Computed values

rev-vdW-DF2 gives the band of the antisymmetric C-H stretch of CH3 bonded to N (the lower in wavenumber of 2 such; 2 modes per cell) at the reacting site before the step (O)2Hf(NEtMe)2* + H2O → (O)2Hf(NEtMe)(OH)* + HNEtMe (earlier: Hf(NEtMe)4 binds at O-H and loses NEtMe as HNEtMe, then the grafted group loses NEtMe as HNEtMe to another O-H) on a-SiO2 with 4.1 surface OH sites per nm² (1.5 nm² supercell) (remark: such values missed their lab check in r2SCAN+rVV10; one small patch, and a learned potential made the glass) an intensity-weighted band centre (harmonic) of 2899 1/cm.
PBEsol gives the band of the bend of OH bonded to two Al and Ru (the 2nd highest in wavenumber of 3 such; one mode per cell) at the reacting site after the step O-H* + RuCp2 → O-Ru(C5H5)* + CpH on hydroxylated α-Al2O3(0001) surface with 15.3 bridging OH groups per nm² (1.4 nm² supercell) (remark: such values missed their lab check in r2SCAN+rVV10; the product may have lower forms) a harmonic frequency ω of 1027 1/cm.
r2SCAN+rVV10 gives the band of the bend of NH bonded to two Si (the lower in wavenumber of 2 such; one mode per cell) at the reacting site after the step N-H* + N-Hf(NH2)3* → (N)2Hf(NH2)2* + NH3 (earlier: HfCl4 binds at N-H and loses Cl as HCl, then NH3 replaces the grafted group's Cl with NH2, releasing HCl (three times)) on β-Si3N4(0001) covered with NH2 (6.0 nm⁻²) and NH (6.0 nm⁻²) (1.5 nm² supercell) (remark: such values missed their lab check in r2SCAN+rVV10; the product may have lower forms; less sure, as it couples to atoms that were held) a harmonic frequency ω of 703 1/cm.
r2SCAN predicts that the P_Te–H_i complex in zinc-blende CdTe (charge 0, C3v symmetry, local vibrational mode: the 2nd highest of 4, a bend or wag of H across its bond to P, 2-fold degenerate) (remark: the structure may be metastable in r2SCAN) has a harmonic frequency ω of 499 1/cm, an ω_harm (64-site cell, 1 k-point) of 499 1/cm and a harmonic wavenumber with deuterium substituted for the hydrogen atom of the defect of 373 1/cm.
rev-vdW-DF2 predicts that the band of the bend of OH bonded to three La (the lower in wavenumber of 2 such; one mode per cell) at the reacting site before the step O-H* + SiMe3(NMe2) → O-SiMe3* + HNMe2 on hydroxylated hexagonal La2O3(0001), with 10.0 OH per nm² (1.2 nm² cell) (remark: such values missed their lab check in r2SCAN+rVV10; one of several forms of this termination) has a harmonic frequency ω of 384 1/cm.
HSE06 at r2SCAN's lattice predicts that the Sc_Al–N_i complex in wurtzite AlN (P63mc, no. 186) (charge +2, C1 but nearly Cs symmetry, local vibrational mode: the only one, mainly a stretch of N-N) has a harmonic frequency ω of 1996 1/cm.
rev-vdW-DF2 predicts that the band of the C-C stretch of CH2 bonded to C and Si (mixed with the C-C stretch of CH3 bonded to C; rock of CH3 bonded to C; the lower in wavenumber of 2 such; one mode per cell) at the reacting site after the step O-H* + Si(nPr)Cl3 → O-Si(nPr)Cl2* + HCl on hydroxylated (-111)-oriented monoclinic HfO2 surface with 2.3 × 10¹⁴ terminal and 2.3 × 10¹⁴ bridging OH per cm² (1.3 nm² supercell) (remark: such values missed their lab check in r2SCAN+rVV10; the product may have lower forms) has a harmonic frequency ω of 888 1/cm.
r2SCAN+rVV10 predicts that a gain peak (mostly the symmetric C-H stretch of CH3 bonded to N; the lower in wavenumber of 2 such) in the infrared difference spectrum (after less before, reacting groups only, field normal to the surface, 20 cm-1 line width) of the step O-H* + Hf(NMe2)4 → O-Hf(NMe2)3* + HNMe2 on Si0.5Ge0.5(100), with OH on each dimer's Si and H on its Ge, on alternate sides of the row (1.2 nm² supercell) (remark: one random arrangement of the alloy; the product may have lower forms) has a harmonic frequency ω of 2902 1/cm.
rev-vdW-DF2 predicts that the band of the O-H stretch of hydrogen-bonded OH bonded to Al and In (one mode per cell) at the reacting site before the step O-AlCl2* + H2O → O-AlCl(OH)* + HCl (earlier: AlCl3 monomer binds at O-H and loses Cl as HCl) on a-InGaZnO4 with 6.9 surface OH sites per nm² (1.2 nm² supercell) (remark: such values missed their lab check in r2SCAN+rVV10; one small patch, and a learned potential made the glass) has a harmonic frequency ω of 2938 1/cm.
PBEsol predicts that the band of the umbrella of CH3 bonded to N (mixed with the antisymmetric deformation of CH3 bonded to Si; 2 modes per cell) at the reacting site after the step SiMe3* → SiMe2* + Me* (earlier: SiMe3(NMe2) dissociates at its bond to NMe2) on bare iridium (111) substrate (1.0 nm² supercell) (remark: such values missed their lab check in r2SCAN+rVV10; the product may have lower forms) has an intensity-weighted band centre (harmonic) of 1376 1/cm.
PBEsol at r2SCAN's lattice gives Be on Ga's site next to a vacancy of As in zinc-blende GaAs (F-43m) (charge 0, Cs symmetry, local vibrational mode: the 3rd highest of 3) an ω_harm (64-site cell, 1 k-point) of 286 1/cm.
HSE06 gives the C_S–W_Mo complex in 2H-MoS2 (2H polytype, at the measured lattice, charge 0, Cs symmetry, local vibrational mode: the highest of 3, mainly a stretch of W-C) a harmonic frequency ω of 663 1/cm.
RPBE gives the In_Ge–Li_i complex in Ge-I (at the measured lattice, charge 0, C3v symmetry, local vibrational mode: the highest of 2, mainly a stretch of In-Li) an ω_harm (64-site cell, 1 k-point) of 384 1/cm.
RPBE at r2SCAN's lattice gives the Si_Hf–Si_Hf complex in zircon-type HfSiO4 (charge +2, C1 symmetry, local vibrational mode: the 3rd highest of 4 found about its light atoms, in a phonon gap) (remark: its lab check passed, but had no case like this; further local modes may be missing) a harmonic frequency ω of 725 1/cm.
RPBE at r2SCAN's lattice gives a Mg atom occupying a Si lattice site paired with a vanadium atom occupying a Si lattice site in 4H-SiC (P63mc, no. 186) (4H polytype, charge 0, Cs symmetry, local vibrational mode: the 2nd highest of 3, mostly of atoms other than the defect's Mg, in a phonon gap) (remark: its lab check passed, but had no case like this) an ω_harm (96-site cell, 1 k-point) of 703 1/cm.
PBEsol predicts that the band of the Si-B stretch of BH bonded to B and Si (mixed with the motion of the slab's own bonds; one mode per cell) at the reacting site after the step Si-H* + B2H6 → Si-B2H5* + H2 on hydrogen-terminated silicon (100)-(2×1) with one hydrogen atom at each end of every dimer (1.2 nm² supercell) (remark: the product may have lower forms) has a harmonic frequency ω of 587 1/cm.
rev-vdW-DF2 predicts that the band of the symmetric C-H stretch of CH3 bonded to C (one mode per cell) at the reacting site after the step Pt(MeCp)Me3 → Pt(MeCp)Me2* + Me* on O/Ru(0001) at θ = 1/4 ML, hcp hollow sites, (2×2) (1.0 nm² supercell) (remark: such values missed their lab check in r2SCAN+rVV10; the product may have lower forms) has a harmonic frequency ω of 2938 1/cm.
RPBE at r2SCAN's lattice gives the Va_Ge–H_i complex in α-quartz GeO2 (charge -1, C1 symmetry, local vibrational mode: the 3rd highest of 5, mostly of atoms other than the defect's H and O, in a phonon gap) (remark: its lab check passed, but had no case like this) an ω_harm (72-site cell, 1 k-point) of 749 1/cm.
r2SCAN predicts that the As_N–B_Ga complex in hexagonal GaN (charge 0, Cs symmetry, local vibrational mode: the 5th highest of 5, mostly of atoms other than the defect's B, in a phonon gap) (remark: its lab check passed, but had no case like this) has a harmonic frequency ω of 354 1/cm.
rev-vdW-DF2 gives the band of the antisymmetric Ti-O stretch of O bonded to Mo and three Ti (one mode per cell) at the reacting site after the step O-H* + MoO2Cl2 → O-MoO2Cl* + HCl on TiN(111), with a full layer of O in the places of the next N, and H on one O in three (0.9 nm² cell) (remark: such values missed their lab check in r2SCAN+rVV10; an idealized termination; the product may have lower forms) a harmonic frequency ω of 388 1/cm.
PBEsol gives the band of the up-and-down vibration of H bonded to three Mo (mixed with the in-plane vibration of H bonded to three Mo; one mode per cell) at the reacting site after the step OH* → O* + H* (earlier: OH is adsorbed alone) on bare molybdenum (110) substrate (1.1 nm² supercell) (remark: such values missed their lab check in r2SCAN+rVV10; the product may have lower forms) a harmonic frequency ω of 1178 1/cm.
r2SCAN+rVV10 gives the band of the Mo-O stretch of O bonded to Mo (one mode per cell) at the reacting site after the step O-H* + MoO2Cl2 → O-MoO2Cl* + HCl on hydroxylated m-ZrO2(001) with 7.5 bridging OH/nm² (1.1 nm² supercell) (remark: such values missed their lab check in r2SCAN+rVV10; the product may have lower forms) a harmonic frequency ω of 996 1/cm and an ω_harm (D in place of H) of 996 1/cm.
PBEsol at r2SCAN's lattice gives the Mg_In–O_P complex in cubic InP (F-43m, no. 216) (charge 0, C3v symmetry, local vibrational mode: the 3rd highest of 4, shared by the defect's Mg and O, in a phonon gap) (remark: its lab check passed, but had no case like this) an ω_harm (64-site cell, 1 k-point) of 206 1/cm.